DFT results

Ni3Co3Fe2 (space group Pmmm); DFT (PBE) (remark: doubtful: the average over energy may be far from the value at the Fermi level itself, and can even change the other way); DOS within ~0.4 eV of EF 0.886 states/eV per atom
SnMg2PBr3 (space group P4/mmm); DFT (PBEsol); DOS within ~0.4 eV of EF 0.127 states/eV per atom
PtRu (space group P4/mmm), Pt-site Pd (Pd_Pt), 12.5% Pd doping, -1.6% biaxial strain in the (001) plane; LDA (VWN); DOS within ~0.4 eV of EF 1.285 states/eV per atom
GaB6As (space group C2), neutral B vacancy (V_B) (site 3 of 12), supercell size: 32 atoms; r2SCAN meta-GGA; DOS within ~0.4 eV of EF 0.105 states/eV per atom
rock-salt hafnium mononitride (space group Fm-3m), N-site Se (Se_N), 1/16 substitution; optB88-vdW; DOS within ~0.4 eV of EF 0.300 states/eV per atom
Ti2WNbO8 (space group Pm); r2SCAN+rVV10; DOS within ~0.4 eV of EF 0.406 states/eV per atom
ordered WGe0.75Si1.25 (space group Amm2), neutral W vacancy (V_W) (next to 6 Ge and 4 Si), supercell size: 24 atoms; r2SCAN meta-GGA; DOS within ~0.4 eV of EF 0.203 states/eV per atom
ordered Ta0.5Nb0.5C (space group R-3m); DFT-LDA; DOS within ~0.4 eV of EF 0.336 states/eV per atom